Computed values

trigonal Nb2C (P-3m1, No. 164), (10-10) surface plane, slab thickness = 16.3 Å; PET-OMAD-S (machine-learned potential); E_surf: 2.9 J m⁻²
KInS2 (R-3m), (11-20) surface, 3.9 Å film; LDA (remark: doubtful: it includes the strain energy of another functional's geometry); E_surf: 0.3 J m⁻²
orthorhombic Ga2AlAs2Sb (Imm2, No. 44), (010) surface plane, slab thickness = 6.2 Å; SevenNet-0 (machine-learned potential); E_surf: 0.5 J m⁻²
tetragonal Al3PAs2 (I-4m2, No. 119), (100) surface plane, slab thickness = 4.0 Å; r2SCAN; E_surf: 0.7 J m⁻²
rhombohedral Au4Cu (R-3m, No. 166), (10-11) surface plane, slab thickness = 10.1 Å; SevenNet-l3i5 (machine-learned potential); E_surf: 0.9 J m⁻²; vs expt.: Cu0.2Au0.8 (alloy): mean surface energy 1.14 J/m² (1123 K)
tetragonal Ga3AsSb2 (I-4m2, No. 119), (100) surface plane, slab thickness = 4.2 Å; rSCAN (remark: doubtful: it includes the strain energy of another functional's geometry); E_surf: 0.5 J m⁻²
wurtzite GaSb (P6_3mc, No. 186), (11-20) surface plane, slab thickness = 10.8 Å; LDA (remark: doubtful: it includes the strain energy of another functional's geometry); E_surf: 0.6 J m⁻²
hexagonal ordered TaAs0.5P0.5 (P-6m2, No. 187), (11-20) surface plane, slab thickness = 5.0 Å; r²SCAN+SOC (remark: doubtful: it includes the strain energy of another functional's geometry); E_surf: 2.1 J m⁻²